Crystal; Space group; Method; Bandgap (r2SCAN, SOC included) [eV]
C17H15BrO2S; P-1; r2SCAN + spin-orbit coupling; 2.91